DFT results

Calculations on Sn4HfS4Se6 [P3m1] with HSE06+D3(BJ) yield a calculated band gap of 1.38 eV.
With HSE06, we obtain for ZnHg3S4 [Amm2] a calculated band gap of 0.99 eV.